{"formula": "gas-phase reaction cyclo[CH(SiI3)CHCHCHCH] → cyclo[C(SiI2)CHCHCHCH] + HI", "xc": "transition-state theory on PBE0-D3(BJ) with Lindemann falloff", "remark": "the same calculation in ωB97M-V missed its lab check on main-group rates; the saddle lies below the separated products", "log10 of the rate constant in s⁻¹ at 300 °C in 100 Pa of N2": -10.0}
{"formula": "H migration toward the Al-terminated (110) face of Al3Ta from below", "case": "the most weakly bound atom of an adsorbed layer of 10.0 H atoms/nm² (7 per cell), with the others left on the surface, from its most stable site 2.15 to 5 Å deep to that up to 2.15 Å deep, no tunneling", "xc": "r2SCAN+rVV10 + harmonic transition-state theory on rescaled rev-vdW-DF2 geometries and vibrations", "remark": "not checked against measurements; a lower route may have been missed", "decadic logarithm of the 200 °C rate coefficient in s⁻¹": 2.1, "decadic logarithm of the 300 °C rate coefficient in s⁻¹": 4.1, "decadic logarithm of the 400 °C rate coefficient in s⁻¹": 5.5}
{"formula": "N out-diffusion at the Al-terminated θ-CuAl2(001) surface", "case": "N areal density 1.4 nm⁻², from the energetically preferred site 2.15–5 Å below the surface to that in the top 2.15 Å", "xc": "r2SCAN+rVV10 + harmonic transition-state theory on rescaled rev-vdW-DF2 geometries and vibrations", "remark": "not checked against measurements", "decadic logarithm of the 200 °C rate coefficient in s⁻¹": -0.7, "decadic logarithm of the 300 °C rate coefficient in s⁻¹": 1.8, "decadic logarithm of the 400 °C rate coefficient in s⁻¹": 3.5}
{"formula": "diffusion of subsurface H toward the Ru(0001) surface", "case": "the most weakly bound atom of an adsorbed layer of 10.5 H atoms/nm² (6 per cell), with the others left on the surface, from its most stable site up to 2.15 Å deep to that on the surface, no tunneling", "xc": "RPBE + harmonic transition-state theory on rescaled rev-vdW-DF2 geometries and vibrations", "remark": "not checked against measurements; rough, as the saddle is mainly a motion of other atoms; the saddle leads to a state with another adatom moved", "decadic logarithm of the 200 °C rate coefficient in s⁻¹": 12.8, "decadic logarithm of the 300 °C rate coefficient in s⁻¹": 12.9, "decadic logarithm of the 400 °C rate coefficient in s⁻¹": 12.9}
{"formula": "C diffusion toward the bulk at the Si-terminated CoSi2(111) surface", "case": "starting at the energetically preferred surface site and ending at the preferred site in the first 2.58 Å below the surface, 2.0 C atoms/nm²", "xc": "rev-vdW-DF2 + harmonic transition-state theory", "remark": "not checked against measurements; the thin clean slab is slightly more stable with its upper planes slid", "decadic logarithm of the 200 °C rate coefficient in s⁻¹": 12.6, "decadic logarithm of the 300 °C rate coefficient in s⁻¹": 12.7, "decadic logarithm of the 400 °C rate coefficient in s⁻¹": 12.7}
{"formula": "non-crystalline Zn2SiO4", "case": "reaction Zn-O + H2O → Zn-OH + H-O of one molecule with one Zn-O bond, reaction at one typical 1.96 Å bond, where the attacked Zn has 4 O ligands and the departing O binds 1 Si and 2 Zn at 113° and 121° to that bond", "xc": "transition-state theory on r2SCAN+rVV10", "remark": "not checked against measurements; a learned potential made the glass; other bonds change too; the search is unsure in glasses with a metal; no tunnelling or back reaction", "log10 of the rate constant in s⁻¹ from the pre-reaction complex at 400 °C": 5.5, "log10 per-bond rate (s⁻¹, equilibrated with 1 bar of gas, 400 °C)": -0.9, "log10 of the rate constant in s⁻¹ from the pre-reaction complex at 900 °C": 8.9, "log10 per-bond rate (s⁻¹, equilibrated with 1 bar of gas, 900 °C)": 1.4}
{"formula": "non-crystalline SiC hydrogenated to 42 at.% H (cell formula Si40C44H60)", "case": "reaction Si-C + NH3 → Si-NH2 + H-C of one molecule with one Si-C bond, attack at Si in 4-fold C coordination, breaking a typical 1.9 Å bond to C, which has 2 H and 2 Si nearest neighbors and bond angles of 106°, 108° and 109° with that bond", "xc": "transition-state theory on r2SCAN+rVV10", "remark": "not checked against measurements; the glass is a bond-switching model; may be several orders of magnitude too high; no tunnelling or back reaction", "log10 of the rate constant in s⁻¹ from the pre-reaction complex at 25 °C": -48.3, "log10 per-bond rate (s⁻¹, equilibrated with 1 bar of gas, 25 °C)": -56.6}
{"formula": "porous OSG (SiCOH) network of composition Si27C18O45H54 with three Si atoms for every two methyl groups", "case": "reaction Si-CH3 + H2 → Si-H + CH4 of one molecule with one Si-CH3 bond, site selected as typical, Si–C distance 1.83 Å, first shell of 3 O and 1 C for the attacked Si, 3 H and 1 Si for the leaving C, Si–C–neighbor angles 110°, 110°, 112°", "xc": "transition-state theory on r2SCAN+rVV10", "remark": "not checked against measurements; the glass is a bond-switching model; other bonds change too; may be several orders of magnitude too high; no tunnelling or back reaction", "log10 of the rate constant in s⁻¹ from the pre-reaction complex at 25 °C": -42.4, "log10 per-bond rate (s⁻¹, equilibrated with 1 bar of gas, 25 °C)": -44.6}